| formula | case | method | remark | result |
|---|---|---|---|---|
| Ga-Zn-O in the amorphous phase (Ga:Zn at. ratio 1:2) | Ga atom (bonded to 4 O; 3.37 Å from the defect) at interstitial H (charge -1; as a hydroxyl; nearest metals Zn at 2.5 Å, Zn at 2.6 Å, Ga at 2.7 Å, Zn at 2.7 Å and Ga at 2.7 Å) | r²SCAN | such values missed their lab check; a learned potential made the glass; metals trap two of the electrons, and in HSE06 such forms are almost never as stable as charge +1; includes a lasting rearrangement of the glass | gallium-71 quadrupolar coupling C_Q -10.0 MHz; EFG asymmetry parameter η 0.77 |
| amorphous In-Ga oxide (In:Ga = 1:5) | Ga atom (bonded to 4 O; 3.96 Å from the defect) at an O vacancy holding two H (charge 0; as two H on metals; the missing O was bonded to 3 Ga; nearest metals Ga at 2.0 Å, Ga at 2.1 Å, Ga at 2.5 Å, Ga at 3.4 Å and In at 3.5 Å) | HSE06 on r²SCAN geometries | such values missed their lab check; a learned potential made the glass | gallium-71 quadrupolar coupling C_Q -14.4 MHz |
| amorphous Ga-Zn oxide (Ga:Zn = 5:1) | Ga atom (neighbours O at 1.87, 1.93, 1.96 and 2.05 Å; H at 1.63 Å; nearest metal Ga at 2.88 Å; 1.63 Å from the defect) at an O vacancy with one H 2.1 Å away (charge -1; as H on metal; the missing O was bonded to 3 Ga; the metals nearest to the vacant site are Ga at 1.5 Å, Ga at 1.7 Å, Ga at 2.5 Å, Ga at 3.5 Å and Zn at 3.5 Å) | HSE06 on r²SCAN geometries | such values missed their lab check; a learned potential made the glass; metals trap two of the electrons | gallium-71 quadrupolar coupling C_Q 11.7 MHz; EFG asymmetry parameter η 0.79 |
| amorphous In-Ga-Zn oxide (In:Ga:Zn = 3:2:1) | Ga atom (bonded to 4 O; 2.84 Å from the defect) at an O vacancy holding two H (charge 0; as two H on metals; the missing O was bonded to 1 In, 1 Ga and 1 Zn; nearest metals Ga at 1.8 Å, Zn at 1.9 Å, In at 2.2 Å, Ga at 3.2 Å and Ga at 3.5 Å) | HSE06 on r²SCAN geometries | such values missed their lab check; a learned potential made the glass | gallium-71 quadrupolar coupling C_Q 21.1 MHz |
| In-Ga-O in the amorphous phase (In:Ga at. ratio 1:2) | Ga atom (bonded to 5 O; 3.43 Å from the defect) at an O vacancy holding two H (charge 0; as two H on metals; the missing O was bonded to 1 In and 2 Ga; nearest metals Ga at 2.0 Å, Ga at 2.2 Å, In at 2.3 Å, Ga at 2.8 Å and Ga at 3.5 Å) | r²SCAN | such values missed their lab check; a learned potential made the glass; the sign means little, as η is near 1 | gallium-71 quadrupolar coupling C_Q -22.3 MHz; EFG asymmetry parameter η 0.92 |
| Ga-Zn-O in the amorphous phase (Ga:Zn at. ratio 2:1) | Ga atom (bonded to 5 O; to 4 O without the defect; 2.43 Å from the defect) at interstitial H (charge -1; as a hydroxyl; nearest metals Ga at 2.4 Å, Ga at 2.4 Å, Ga at 2.7 Å, Zn at 2.8 Å and Ga at 3.1 Å) | LAK on r²SCAN geometries | such values missed their lab check; a learned potential made the glass; metals trap two of the electrons; includes a lasting rearrangement of the glass | gallium-71 quadrupolar coupling C_Q -11.6 MHz |
| amorphous In-Ga-Zn-O (In:Ga:Zn = 2:3:1) | Ga atom (bonded to 4 O; 3.39 Å from the defect) at interstitial H (charge -1; as H on metal; nearest metals Zn at 1.6 Å, Zn at 1.8 Å, In at 2.6 Å, Ga at 3.1 Å and Ga at 3.4 Å) | HSE06 on r²SCAN geometries | such values missed their lab check; a learned potential made the glass; usually not the lowest form at this charge; includes a lasting rearrangement of the glass | gallium-71 quadrupolar coupling C_Q 16.1 MHz |
| amorphous In-Ga-Zn-O (In:Ga:Zn = 2:1:2) | Ga atom (bonded to 5 O; 3.38 Å from the defect) at an O vacancy holding two H (charge +2; as one H on metal and a hydroxyl; the missing O was bonded to 2 In and 1 Zn; nearest metals In at 1.8 Å, Zn at 2.5 Å, Zn at 2.7 Å, In at 2.8 Å and Zn at 3.2 Å) | r²SCAN | such values missed their lab check; a learned potential made the glass; the structure isn't a minimum in HSE06; includes a lasting rearrangement of the glass | gallium-71 quadrupolar coupling C_Q 18.1 MHz; EFG asymmetry parameter η 0.60 |
| amorphous In-Ga-Zn-O (In:Ga:Zn = 1:3:6) | Ga atom (bonded to 4 O; 3.70 Å from the defect) at an O vacancy holding two H (charge +2; as one H on metal and a hydroxyl; the missing O was bonded to 4 Zn; nearest metals Zn at 1.8 Å, Zn at 2.1 Å, Zn at 2.7 Å, Zn at 2.9 Å and Ga at 3.5 Å) | r²SCAN | such values missed their lab check; a learned potential made the glass; the sign means little, as η is near 1 | gallium-71 quadrupolar coupling C_Q 11.0 MHz; EFG asymmetry parameter η 0.93 |
| Ga-Zn-O in the amorphous phase (Ga:Zn at. ratio 1:1) | Ga atom (bonded to 4 O; 3.70 Å from the defect) at interstitial H (charge -1; as H on metal; nearest metals Zn at 1.6 Å, Zn at 1.7 Å, Ga at 3.2 Å, Ga at 3.2 Å and Ga at 3.5 Å) | HSE06 on r²SCAN geometries | such values missed their lab check; a learned potential made the glass; usually not the lowest form at this charge; includes a lasting rearrangement of the glass | gallium-71 quadrupolar coupling C_Q 5.9 MHz |
| Ga2O3 (amorphous) | Ga atom (bonded to 4 O at 1.83 to 1.91 Å) (the higher in coupling of 2 such), pristine, quenched model 6 | HSE06 on r²SCAN geometries | such values missed their lab check; a learned potential made the glass | gallium-71 quadrupolar coupling C_Q 28.4 MHz |